First-principles data

crystal	system	functional	remark	result
a-InGaZnO₄ (cooling rate 3 K/ps)	Zn atom (neighbours O at 1.82, 1.91 and 1.98 Å; nearest metal Ga at 2.78 Å; 2.32 Å from the defect) at an O vacancy (charge +2; the missing O was bonded to 1 In, 1 Ga and 1 Zn; nearest metals Ga at 2.2 Å, In at 2.3 Å, Zn at 2.3 Å, Zn at 2.7 Å and Zn at 3.2 Å)	HSE06 ΔSCF on r2SCAN geometries	not checked against measurements; a learned potential made the glass; without the cell's charged background, about 0.2 eV higher per unit of positive charge	Zn 2p binding energy relative to the average for zinc in the defect-free film 0.75 eV
an isolated pair of neutral Kr and Te atoms	lowest electronic state found, relative to the separate atoms	scalar-relativistic LDA	not checked against measurements	interaction potential at an internuclear distance of 1.3 Å 72.70 eV; interaction potential at an internuclear distance of 1.4 Å 49.75 eV; interaction potential at an internuclear distance of 1.5 Å 33.84 eV; interaction potential at an internuclear distance of 1.6 Å 22.84 eV; interaction potential at an internuclear distance of 1.8 Å 10.13 eV; interaction potential at an internuclear distance of 2 Å 4.297 eV